Calculated properties

formula & space group & case & method & remark & result \\
\hline
L12 MnNi3 & Pm-3m & (111) surface, 8.1 Å film & PBEsol & - & average nearest-neighbour interatomic distance 2.446 Å; film thickness (nucleus to nucleus) 6.191 Å; shortest interatomic distance 2.441 Å \\
BiSbN2F2 & C2/c & sheet, 2 layers & LDA & - & VBM depth below vacuum 6.84 eV \\
CaSiGe & R3m & - & rSCAN & - & DOS within ~0.4 eV of E_F 0.221 states/eV per atom \\
antiperovskite Sc3InN & Pm-3m & - & PBE & - & DOS within ~0.4 eV of E_F 0.462 states/eV per atom \\
RbTlO & P4/nmm, no. 129 & (100) slab, 12.7 Å slab & HSE06@PBE & - & calculated min. direct gap 1.871 eV \\
RuNiGe2 & P4/mmm, no. 123 & - & PET-OMat-S (machine-learned potential) & - & lowest zone-center optical phonon frequency (negative if imaginary) 99.62 cm-1 \\
Si4GeC & Pm, no. 6 & Sb atom occupying a Si lattice site (SbSi) (site 7 of 8), site fraction 1/24 & PBE & - & DOS within ~0.4 eV of E_F 0.199 states/eV per atom \\
CoAlO3 & R-3 & (0001) surface, 4.3 Å film & PET-OMat-S (machine-learned potential) & - & surface energy γ 1.71 J/m2 \\
SrCaSbI & P4/mmm & (110) surface, 16.5 Å film & PBEsol & - & average nearest-neighbour interatomic distance 3.164 Å; film thickness (nucleus to nucleus) 13.47 Å; shortest interatomic distance 3.163 Å \\
LiCu3Al4O8 & C2, no. 5 & Pb atom occupying an Al lattice site (PbAl) (site 1 of 3), site fraction 1/8 & PBEsol & - & calculated max. energy gap near E_F 1.645 eV; calculated energy separation between the highest filled and lowest empty states 0.000 eV \\
Cu2TeS2Se2 & Fmm2, no. 42 & sheet, layer count 2 & LDA & doubtful & workfunction 5.55 eV \\
In3P2Sb & I-4m2, no. 119 & - & r²SCAN & - & cell length a 4.328 Å; unit-cell parameter c 18.36 Å; density 5.100 g/cm³; average nearest-neighbour interatomic distance 2.622 Å; mean nearest-neighbour (NN) distance of antimony for a coordination number of 4 2.778 Å \\
Cs4PBr & R-3m, no. 166 & (11-20) slab, 15.6 Å slab & PBE & - & surface energy γ 0.11 J/m2 \\
21R-SiC & - & Al atom occupying a Si lattice site (AlSi) (site 5 of 7), x_Al = 4.76% & PBEsol & - & cell length a 3.088 Å; unit-cell parameter c 53.05 Å; average nearest-neighbor distance at the 4-coordinate dopant site 1.987 Å; relative change in volume per atom 0.787 % \\
WMoB4 & R3m, no. 160 & - & PBE & - & DOS within ~0.4 eV of E_F 0.282 states/eV per atom \\
C & - & Si substitutional (SiC) in a sheet, x_Si = 5.56% & RPBE & doubtful & electron affinity χ 3.95 eV \\
orthorhombic RuB2 & - & neutral B self-interstitial (B_i), 24-atom supercell & r²SCAN & - & DOS within ~0.4 eV of E_F 0.257 states/eV per atom \\
Rh & Fm-3m & (311) surface, 11.4 Å film & PET-MAD-S 1.6 (machine-learned potential) & - & surface energy γ 2.63 J/m2 \\
InGa4Al2Sb7 & Cm, no. 8 & neutral In antisite on the Ga site (InGa) (site 4 of 4), 42-atom supercell & PBEsol & - & average outward displacement of the defect's nearest neighbors 0.128 Å; greatest distance moved by any host atom 0.145 Å \\
Li2CO3 & C2/m & - & PBE & doubtful & direction-averaged hole mass m_h (harmonic mean) 2.590 m₀ \\
W3MoSi8 & P2/m, no. 10 & neutral vacant Si site (VSi) (site 1 of 4), 24-atom supercell & r²SCAN & - & average outward displacement of the defect's nearest neighbors -0.020 Å; greatest distance moved by any host atom 0.123 Å \\
TiTaAl6 & P4/mmm, no. 123 & neutral vacant Ti site (VTi), 32-atom supercell & PBEsol & - & DOS within ~0.4 eV of E_F 0.312 states/eV per atom \\
Ga2SeS & P63mc & under -1.5% of biaxial strain in the (0001) plane & PBE+D3(BJ) & - & cell length a 3.625 Å; unit-cell parameter c 15.87 Å \\
BiSbTe3 & R3m, no. 160 & sheet, 1-layer & r²SCAN+D3(BJ) & doubtful & VBM depth below vacuum 5.31 eV \\
ZnSnSb2 & I-42d, no. 122 & (110) slab, 4.5 Å slab & PBEsol & - & electron affinity χ 4.32 eV \\
CdZnO2 & Cm, no. 8 & (010) slab, 5.1 Å slab & PBEsol & - & surface energy γ 0.90 J/m2 \\
Zn3Cd2S3Se2 & Cm, no. 8 & - & PBE+D3 & doubtful: it includes the strain energy of another functional's geometry & heat of formation -0.73 eV/atom \\
Al4PAs2Sb & P-42m & Si substituting for P, 1 in 8 & PBE+D3(BJ) & doubtful: it includes the strain energy of another functional's geometry & substitution energy 2.11 eV \\
MnVN2 & R-3m, no. 166 & (11-20) slab, 7.2 Å slab & SevenNet-l3i5 (machine-learned potential) & - & surface energy γ 1.46 J/m2 \\
InAl2P2As & P3m1, no. 156 & - & MACE-MPA-0 (machine-learned potential) & - & lowest zone-center optical phonon frequency (negative if imaginary) 55.82 cm-1 \\
WSi2C3 & P3m1, no. 156 & N atom occupying a C lattice site (NC) (site 4 of 6), site fraction 1/24 & PBE & - & cell length a 3.095 Å; unit-cell parameter c 16.36 Å; average nearest-neighbor distance at the 4-coordinate dopant site 1.928 Å; relative change in volume per atom -0.480 % \\
HfPtS4 & - & sheet & LDA & - & VBM depth below vacuum 6.25 eV \\